Computed values

Na2Cu2F7 (Imma) | r²SCAN+U | K0 67 GPa
Y4Mn3Co3Al2 (P-6m2) | r²SCAN | K0 74 GPa
Mn-Co-Al compound MnCoAl₂ (No. 166) | r²SCAN | K0 108 GPa
Y-Fe-Ga compound Y₆Fe₂Ga (No. 71) | r²SCAN | K0 54 GPa
ordered Ba₀.₅Sr₀.₅Be₂P₂ (No. 65) | r²SCAN | K0 72 GPa
Ti-Mn-Ga compound Ti₄Mn₃Ga (No. 229) | GGA-PBEsol | K0 176 GPa
sodium calcium manganese telluride NaCa₆Mn₇Te₁₄ (No. 148) | r²SCAN | K0 46 GPa
cubic K₂SiH₆ (No. 225) | r²SCAN | K0 21 GPa
aluminum selenide Al₂Se₃ (No. 167) | r²SCAN | K0 83 GPa
MnCu2 (Pmma) | r²SCAN | K0 126 GPa
Cr₄CH₂ (No. 55), ISPIN = 1 | r²SCAN | K0 278 GPa
FeAl3O6 (P-6m2) | r²SCAN+rVV10 | K0 223 GPa
Sc-Zr-Fe compound Sc₂ZrFe (No. 63) | GGA-PBEsol | K0 83 GPa
molybdenum manganese carbide MoMn₄C₂ (No. 4) | r²SCAN | K0 119 GPa
thorium beryllium silicide Th₂BeSi (No. 160) | r²SCAN | K0 66 GPa
calcium magnesium vanadium oxide CaMg₉V₅O₁₅ (No. 8) | r²SCAN+U | K0 167 GPa
ThIr3B2 (P6/mmm) | r²SCAN | K0 269 GPa
LiC₃F₁₈P (No. 2) | r²SCAN+rVV10 | K0 12 GPa
manganese aluminum carbide Mn₂₀Al₃C₆ (No. 225) | r²SCAN | K0 120 GPa
C2/c FeSiO₃ clinopyroxene | r²SCAN+U | K0 84 GPa [expt.: bulk modulus 113 GPa (clinoferrosilite, C2/c, single crystal, isothermal, third-order Birch-Murnaghan fit, high-pressure phase extrapolated to zero pressure, high-pressure single-crystal XRD)]
Li-Co-Ni-Rh compound Li₂Co₂NiRh₃ (No. 187) | GGA-PBEsol | K0 156 GPa
VLiPO₄ (No. 62) | r²SCAN+U | K0 99 GPa
yttrium rhodium hydride YRh₆H₁₂ (No. 148) | r²SCAN | K0 147 GPa
Th2ScCPO2 (R3m) | r²SCAN | K0 141 GPa
CoSbO₄ (No. 13) | r²SCAN+U | K0 226 GPa
Al2W3N6 (P6322) | r²SCAN | K0 300 GPa
Cu2GaBS4 (I-42m) | r²SCAN+rVV10 | K0 106 GPa
Nb3Mn3GeSiB (P-6) | GGA-PBEsol | K0 225 GPa
manganese nickel arsenide Mn₂NiAs₂ (No. 115) | r²SCAN | K0 93 GPa
vanadium iron carbide V₃Fe₂C₂ (No. 139) | GGA-PBEsol | K0 271 GPa
manganese iron tungsten oxide Mn₆Fe₂W₃O₁₈ (No. 1) | r²SCAN+U | K0 138 GPa
LiAlSe₂O₈ (No. 12) | r²SCAN | K0 47 GPa